Simulation summary

tetragonal Pb3Si2C in No. 119; SevenNet-l3i5 (machine-learned potential); formation energy 0.93 eV per atom
orthorhombic Ru3Pt in No. 71; TPSS; DOS within ~0.2 eV of EF 1.407 states/eV per atom; mean Fermi speed 3.305 10⁵ m/s
cubic BeTe in No. 216; GLLB-SC; electron effective mass m* 0.36 m0
tetragonal Sn2CO2 in No. 119; HSE06@PBE; theoretical lowest direct band-gap energy E_dir 1.253 eV